Simulation summary

Bi_6 cluster on graphene, lowest-energy structure found, unreacted with the surface / r²SCAN+rVV10 (remark: this method missed its lab check) / per-atom dissociation energy of the supported cluster into isolated adatoms: 1.87 eV / cohesive energy per atom of the adsorbed cluster, including its bonding to the surface, vs. free atoms (positive = bound): 2.05 eV / energy cost of dividing into two surface-bound clusters with 4 and 2 atoms: 1.35 eV / energy cost of dividing into two surface-bound clusters with 3 and 3 atoms: 2.51 eV
Rh_4 cluster on the clean TiN(100) surface, lowest-energy structure found, unreacted with the surface / DFT-PBEsol (remark: the same calculation in r2SCAN+rVV10 missed its lab check) / per-atom dissociation energy of the supported cluster into isolated adatoms: 0.64 eV / dissociation energy for loss of one atom as an isolated adatom: 0.94 eV / energy per atom relative to the bulk metal: 1.51 eV / cohesive energy per atom of the adsorbed cluster, including its bonding to the surface, vs. free atoms (positive = bound): 5.17 eV / energy cost of dividing into two surface-bound clusters with 2 and 2 atoms: 1.09 eV
cluster of 6 Sb atoms on adsorbate-free tetragonal W$_{2}$N(001) isostructural with β-Mo$_{2}$N, lowest-energy structure found, unreacted with the surface / DFT-PBEsol (remark: the same calculation in r2SCAN+rVV10 missed its lab check; the surface is metastable, as it has a lower form) / per-atom dissociation energy of the supported cluster into isolated adatoms: -0.55 eV / dissociation energy for loss of one atom as an isolated adatom: -0.39 eV / cohesive energy per atom of the adsorbed cluster, including its bonding to the surface, vs. free atoms (positive = bound): 4.69 eV / energy cost of dividing into two surface-bound clusters with 4 and 2 atoms: 1.61 eV / energy cost of dividing into two surface-bound clusters with 3 and 3 atoms: 1.55 eV
Pd_6 cluster on the clean AlN(10$\bar{1}$0) surface, lowest-energy structure found, unreacted with the surface / rev-vdW-DF2 (remark: the same calculation in r2SCAN+rVV10 missed its lab check; a larger cell may hold a lower, longer shape) / per-atom dissociation energy of the supported cluster into isolated adatoms: 0.51 eV / dissociation energy for loss of one atom as an isolated adatom: 0.83 eV / energy per atom relative to the bulk metal: 0.68 eV / cohesive energy per atom of the adsorbed cluster, including its bonding to the surface, vs. free atoms (positive = bound): 3.34 eV / energy cost of dividing into two surface-bound clusters with 4 and 2 atoms: 1.41 eV / energy cost of dividing into two surface-bound clusters with 3 and 3 atoms: 1.76 eV
W_3 on Si(111):CH$_{3}$, one CH$_{3}$ per outermost Si atom, lowest-energy structure found, unreacted with the surface / DFT-PBEsol (remark: the same calculation in r2SCAN+rVV10 missed its lab check; rests on an intact structure that is metastable against reacting with the surface) / per-atom dissociation energy of the supported cluster into isolated adatoms: 3.71 eV / dissociation energy for loss of one atom as an isolated adatom: 5.45 eV / energy per atom relative to the bulk metal: 5.22 eV / cohesive energy per atom of the adsorbed cluster, including its bonding to the surface, vs. free atoms (positive = bound): 3.92 eV
4-atom copper cluster on the α-cristobalite SiO$_{2}$(101) surface functionalized with 4.9 Si-CH$_{3}$ groups/nm², lowest-energy structure found, unreacted with the surface / HSE06+D3(BJ)//r²SCAN+rVV10 (remark: the same calculation in r2SCAN+rVV10 missed its lab check) / per-atom dissociation energy of the supported cluster into isolated adatoms: 1.41 eV / cohesive energy per atom of the adsorbed cluster, including its bonding to the surface, vs. free atoms (positive = bound): 1.65 eV / energy cost of dividing into two surface-bound clusters with 2 and 2 atoms: 1.15 eV
Ni_5/θ-TaN(0001):NH (1 ML, on the next N sites), lowest-energy structure found, unreacted with the surface / RPBE (remark: the same calculation in r2SCAN+rVV10 missed its lab check; a much lower form may have been missed; rests on an intact structure that is metastable against reacting with the surface; an idealized termination) / per-atom dissociation energy of the supported cluster into isolated adatoms: 0.50 eV / dissociation energy for loss of one atom as an isolated adatom: 0.51 eV / energy per atom relative to the bulk metal: 1.91 eV / cohesive energy per atom of the adsorbed cluster, including its bonding to the surface, vs. free atoms (positive = bound): 2.23 eV / energy cost of dividing into two surface-bound clusters with 3 and 2 atoms: 1.33 eV
Ni_6 adsorbed on pristine β-Si$_{3}$N$_{4}$(0001), lowest-energy structure found, unreacted with the surface / HSE06+D3(BJ)//r²SCAN+rVV10 (remark: the same calculation in r2SCAN+rVV10 missed its lab check; the program warned about an electronic state; the surface is metastable, as it has a lower form) / per-atom dissociation energy of the supported cluster into isolated adatoms: -0.04 eV / cohesive energy per atom of the adsorbed cluster, including its bonding to the surface, vs. free atoms (positive = bound): 3.92 eV / energy cost of dividing into two surface-bound clusters with 4 and 2 atoms: -0.66 eV
Sb_4 on single-layer WSe$_{2}$, lowest-energy structure found, unreacted with the surface / rev-vdW-DF2 (remark: the same calculation in r2SCAN+rVV10 missed its lab check) / per-atom dissociation energy of the supported cluster into isolated adatoms: 2.26 eV / dissociation energy for loss of one atom as an isolated adatom: 3.64 eV / cohesive energy per atom of the adsorbed cluster, including its bonding to the surface, vs. free atoms (positive = bound): 2.56 eV / energy cost of dividing into two surface-bound clusters with 2 and 2 atoms: 2.91 eV
a 6-atom Nb cluster on W(110), lowest form found, unreacted with the surface / DFT-PBEsol (remark: the same calculation in r2SCAN+rVV10 missed its lab check) / per-atom dissociation energy of the supported cluster into isolated adatoms: 0.59 eV / dissociation energy for loss of one atom as an isolated adatom: 1.00 eV / energy per atom relative to the bulk metal: 0.03 eV / energy cost of dividing into two surface-bound clusters with 4 and 2 atoms: 1.00 eV / energy cost of dividing into two surface-bound clusters with 3 and 3 atoms: 1.15 eV
Ag_6 cluster on the clean α-Al$_{2}$O$_{3}$(0001) surface, lowest-energy structure found, unreacted with the surface / rev-vdW-DF2 (remark: the same calculation in r2SCAN+rVV10 missed its lab check; the flat form isn't level) / per-atom dissociation energy of the supported cluster into isolated adatoms: 1.31 eV / dissociation energy for loss of one atom as an isolated adatom: 2.09 eV / energy per atom relative to the bulk metal: 0.80 eV / cohesive energy per atom of the adsorbed cluster, including its bonding to the surface, vs. free atoms (positive = bound): 1.96 eV / energy cost of dividing into two surface-bound clusters with 4 and 2 atoms: 1.27 eV / energy cost of dividing into two surface-bound clusters with 3 and 3 atoms: 2.33 eV
2-atom Ru cluster on bare Si0.5Ge0.5(100), with buckled dimers (p(2×2)), putative ground state, reactive adsorption included / DFT-PBEsol (remark: the same calculation in r2SCAN+rVV10 missed its lab check; may include a change of the surface itself; an atom lies within the surface; it reacts with the surface, and a lower structure may well be missing) / per-atom dissociation energy of the supported cluster into isolated adatoms: 0.78 eV / energy per atom relative to the bulk metal: 1.02 eV / cohesive energy per atom of the adsorbed cluster, including its bonding to the surface, vs. free atoms (positive = bound): 6.75 eV
Au_4 cluster on the clean GaN(10$\bar{1}$0) surface, lowest-energy structure found, unreacted with the surface / r²SCAN+rVV10 (remark: this method missed its lab check; a larger cell may hold a lower, longer shape) / per-atom dissociation energy of the supported cluster into isolated adatoms: 0.74 eV / dissociation energy for loss of one atom as an isolated adatom: 1.06 eV / energy per atom relative to the bulk metal: 0.79 eV / cohesive energy per atom of the adsorbed cluster, including its bonding to the surface, vs. free atoms (positive = bound): 3.03 eV / energy cost of dividing into two surface-bound clusters with 2 and 2 atoms: 0.54 eV
a 6-atom Rh cluster on Ru(0001), lowest form found, unreacted with the surface / DFT-PBEsol (remark: the same calculation in r2SCAN+rVV10 missed its lab check) / per-atom dissociation energy of the supported cluster into isolated adatoms: 0.56 eV / dissociation energy for loss of one atom as an isolated adatom: 0.95 eV / energy per atom relative to the bulk metal: 0.40 eV / cohesive energy per atom of the adsorbed cluster, including its bonding to the surface, vs. free atoms (positive = bound): 6.28 eV / energy cost of dividing into two surface-bound clusters with 3 and 3 atoms: 1.41 eV
cluster of 5 Rh atoms on freestanding single-layer MoS$_{2}$ with one S vacancy per 16 top-layer S sites, lowest-energy structure found, unreacted with the surface / rev-vdW-DF2 (remark: the same calculation in r2SCAN+rVV10 missed its lab check; each separated part has a vacancy of its own) / per-atom dissociation energy of the supported cluster into isolated adatoms: -0.56 eV / energy cost of dividing into two surface-bound clusters with 3 and 2 atoms: -0.73 eV
4-atom Ag cluster on the Cu(100) surface, lowest-energy structure found, unreacted with the surface / r²SCAN+rVV10 (remark: this method missed its lab check) / per-atom dissociation energy of the supported cluster into isolated adatoms: 0.20 eV / dissociation energy for loss of one atom as an isolated adatom: 0.31 eV / energy per atom relative to the bulk metal: 0.13 eV / cohesive energy per atom of the adsorbed cluster, including its bonding to the surface, vs. free atoms (positive = bound): 3.04 eV / energy cost of dividing into two surface-bound clusters with 2 and 2 atoms: 0.36 eV
a 3-atom Ir cluster on bare bixbyite In2O3(111), lowest form found, including any reaction with the surface / rev-vdW-DF2 (remark: the same calculation in r2SCAN+rVV10 missed its lab check; it reacts with the surface, and a lower structure may well be missing) / per-atom dissociation energy of the supported cluster into isolated adatoms: 0.86 eV / energy per atom relative to the bulk metal: 2.03 eV / cohesive energy per atom of the adsorbed cluster, including its bonding to the surface, vs. free atoms (positive = bound): 5.68 eV